a-InGaZnO4 at a low density of 5.53 g/cm³, Zn atom (bonded to 4 O; 4.00 Å from the defect) at interstitial H (charge -1; as H on metal; nearest metals Zn at 1.6 Å, In at 2.0 Å, Zn at 3.2 Å, Zn at 3.3 Å and In at 3.7 Å) by HSE06 on r²SCAN geometries (remark: such values missed their lab check; a learned potential made the glass; usually not the lowest form at this charge) => nuclear quadrupole coupling constant C_Q of ⁶⁷Zn -10.7 MHz